[r2SCAN+rVV10] α-In2Se3-type monolayer Al2Se2Te (Se-Al-Te-Al-Se, bottom to top), polarization flipped uniformly, lattice held fixed, start state fourfold metal lower and sixfold metal upper, s = path length covering all atoms (remark: not checked against measurements): height of the middle anion above the metals' mean at s = 2.19 Å = 0.06 Å, height of the middle anion above the metals' mean at s = 2.51 Å = 0.00 Å